DFT results

According to r2SCAN+rVV10, Mg<sub>3</sub>CdI<sub>8</sub> (space group R-3m) has a number of 4d electrons per cadmium atom in filled states of 10, an occupied Cd 4d band center relative to the valence band maximum of -7.64 eV, a number of 5p electrons per iodine atom in filled states of 5.6 and an occupied I 5p band center relative to the valence band maximum of -1.48 eV. According to r²SCAN, TiTa2 (space group P42/mnm) has a number of 3d electrons per titanium atom in filled states of 2.9, a mean energy of the filled titanium 3d states measured from the Fermi level of -1.13 eV, a number of 5d electrons per tantalum atom in filled states of 4.1 and a mean energy of the filled tantalum 5d states measured from the Fermi level of -1.50 eV. According to r²SCAN, Rh<sub>2</sub>TaSn (space group I4/mmm) has a number of 4d electrons per rhodium atom in filled states of 8.4, a mean energy of the filled rhodium 4d states measured from the Fermi level of -3.33 eV, a number of 5d electrons per tantalum atom in filled states of 3.9, a mean energy of the filled tantalum 5d states measured from the Fermi level of -3.45 eV, a number of 5s electrons per tin atom in filled states of 1.2 and a mean energy of the filled tin 5s states measured from the Fermi level of -9.31 eV. At the r²SCAN level, Sr2Ag3Sn (space group Pmc21) shows a number of 4d electrons per silver atom in filled states of 9.9, a mean energy of the filled silver 4d states measured from the Fermi level of -4.88 eV, a number of 5s electrons per tin atom in filled states of 1.7, a mean energy of the filled tin 5s states measured from the Fermi level of -7.28 eV, a number of 5p electrons per tin atom in filled states of 3.8 and a mean energy of the filled tin 5p states measured from the Fermi level of -1.90 eV. At the r²SCAN level, Ti<sub>4</sub>GaAlC<sub>2</sub> (space group P-6m2) shows a number of 3d electrons per titanium atom in filled states of 2.8, a mean energy of the filled titanium 3d states measured from the Fermi level of -2.23 eV, a number of 4s electrons per gallium atom in filled states of 1.2, a mean energy of the filled gallium 4s states measured from the Fermi level of -5.83 eV, a number of 4p electrons per gallium atom in filled states of 2.3 and a mean energy of the filled gallium 4p states measured from the Fermi level of -2.47 eV. At the r²SCAN level, Pb<sub>4</sub>P<sub>6</sub>N<sub>12</sub>S (space group I-43m) shows a number of 6s electrons per lead atom in filled states of 2.0, an occupied Pb 6s band center relative to the valence band maximum of -5.95 eV, a number of 6p electrons per lead atom in filled states of 1.1, an occupied Pb 6p band center relative to the valence band maximum of -3.35 eV, a number of 3p electrons per phosphorus atom in filled states of 1.4 and an occupied P 3p band center relative to the valence band maximum of -7.65 eV. According to r²SCAN, KCOF<sub>3</sub> (potassium trifluoromethoxide) (space group P2<sub>1</sub>/c) has a number of 3p electrons per potassium atom in filled states of 6.0, an occupied K 3p band center relative to the valence band maximum of -10.19 eV, a number of 2p electrons per carbon atom in filled states of 1.3, an occupied C 2p band center relative to the valence band maximum of -6.63 eV, a number of 2p electrons per oxygen atom in filled states of 4.8 and an occupied O 2p band center relative to the valence band maximum of -1.33 eV. According to r2SCAN+rVV10, Ba<sub>6</sub>SbS<sub>4</sub> (space group Cmcm) has a number of 3p electrons per sulfur atom in filled states of 5.5 and a mean energy of the filled sulfur 3p states measured from the Fermi level of -3.54 eV. According to r²SCAN, PdIn (space group P2<sub>1</sub>3) has a number of 4d electrons per palladium atom in filled states of 9.3, a mean energy of the filled palladium 4d states measured from the Fermi level of -3.05 eV, a number of 5s electrons per indium atom in filled states of 1.0, a mean energy of the filled indium 5s states measured from the Fermi level of -6.01 eV, a number of 5p electrons per indium atom in filled states of 2.0 and a mean energy of the filled indium 5p states measured from the Fermi level of -3.54 eV. According to r²SCAN, SrThV<sub>2</sub>O<sub>8</sub> (space group I-4m2) has a number of 6d electrons per thorium atom in filled states of 1.3, an occupied Th 6d band center relative to the valence band maximum of -2.69 eV, a number of 5f electrons per thorium atom in filled states of 0.6, an occupied Th 5f band center relative to the valence band maximum of -1.61 eV, a number of 3d electrons per vanadium atom in filled states of 2.9 and an occupied V 3d band center relative to the valence band maximum of -2.79 eV. At the r²SCAN level, Ba<sub>2</sub>ScV<sub>3</sub>O<sub>11</sub> (space group P2<sub>1</sub>/c) shows a number of 5p electrons per barium atom in filled states of 5.9, an occupied Ba 5p band center relative to the valence band maximum of -9.94 eV, a number of 3d electrons per scandium atom in filled states of 1.1, an occupied Sc 3d band center relative to the valence band maximum of -2.58 eV, a number of 3d electrons per vanadium atom in filled states of 3.0 and an occupied V 3d band center relative to the valence band maximum of -2.98 eV. At the r²SCAN level, Ir<sub>2</sub>In<sub>9</sub> (space group P2<sub>1</sub>/c) shows a number of 5d electrons per iridium atom in filled states of 8.1, a mean energy of the filled iridium 5d states measured from the Fermi level of -2.93 eV, a number of 5s electrons per indium atom in filled states of 1.1, a mean energy of the filled indium 5s states measured from the Fermi level of -5.60 eV, a number of 5p electrons per indium atom in filled states of 1.9 and a mean energy of the filled indium 5p states measured from the Fermi level of -3.86 eV.